{"formula": "Mo₂SSe₂Te", "sg": "P3m1", "case": "P3m1 order with 23% unlike pairs", "xc": "MACE-MPA-0+D3(BJ) (machine-learned potential)", "energy relative to the P3m1 ordering with 31% unlike pairs [meV atom⁻¹]": -2.690}